Crystal & Symmetry & Case & Method & Remark & Computed band gap [eV] \\
\hline
Na4RuIrO6 & C2 & at 2 GPa & DFT (PBE) & - & 0.21 \\
Bi1 Se2 Tl1 & R$\bar{3}$m, rhombohedral & pressurized to 6 GPa & DFT (PBE) & doubtful: the gap is so narrow that the bands may be crossed or inverted & 0.10 \\